Ca2Au3Ga2 (space group Cmcm, no. 63) was studied in DFT (r2SCAN), where its density of states at the Fermi level with spin-orbit coupling equals 0.37 per eV per atom.
Within DFT (r2SCAN), NaAgZnCl4 (space group Imma) is found to have a number of electrons in occupied 4d states per Ag atom of 9.9, a band center ε_4d − E_VBM of occupied Ag states of -1.60 eV, a number of electrons in occupied 3d states per Zn atom of 10, a band center ε_3d − E_VBM of occupied Zn states of -5.99 eV, a number of electrons in occupied 3p states per Cl atom of 5.7 and a band center ε_3p − E_VBM of occupied Cl states of -2.53 eV.
Pd8Ag2Bi (space group C2/m, no. 12) was studied in DFT (r2SCAN), where its mean imaginary part of the interband dielectric function from 800 to 2500 nm equals 50.
pyrochlore Cd2Re2O7 was studied in DFT (r2SCAN), where its single-crystal elastic constant C11 equals 282 GPa, its single-crystal elastic constant C12 equals 126 GPa and its single-crystal elastic constant C44 equals 98.6 GPa.
AcTeI (space group Pmmn, no. 59) was studied in r2SCAN+rVV10, where its distance to the convex hull equals 96 meV/atom, its crystal binding energy relative to isolated atoms equals 4.39 eV/atom, its mass per unit volume equals 5.78 g/cm^3 and its spin-orbit-corrected formation energy per atom equals -1.778 eV/atom.
Within hybrid DFT (HSE06), Cs2Mo3O9(SeO3) (space group P6_3, no. 173) is found to have a calculated electronic band gap of 3.8 eV.
CsSmHgTe3 (space group Cmcm, no. 63) was studied in r2SCAN+rVV10, where its Hg–Te nearest-neighbor distance equals 2.79 Å, its Sm–Te nearest-neighbor distance equals 3.16 Å and its Cs–Te nearest-neighbor distance equals 3.82 Å.
Within r2SCAN shifted to the HSE06 gap, Sc3NTe3 (space group P21/c) is found to have a long-wavelength refractive index of 3.24, an ε_∞ of 10.5, an index of refraction at 589 nm of 3.91, a Δn (long-wavelength limit) of 0.251, an optical birefringence at 589 nm of 0.410 and an energy at which direct absorption first reaches 1 per micrometre of 1.55 eV.